Calculated properties

Crystal, System, Theory, Remark, Si-29 contact hyperfine constant [MHz], A_dip(²⁹Si) (A∥ = A_iso + 2A_dip) [MHz]
diamond cubic silicon, "pair made of a Si interstitial and substitutional Sn (Siᵢ–Sn_Si), charge +1, spin 1/2, about Cs symmetry, nucleus: Si with 5 Si at 2.34 to 2.45 Å, 2.44 Å from the atom with the most spin", DD-PBE0 on HSE06 geometries, this charge is never the stable one; the isotropic part lacks core polarization, -42.1, -2.83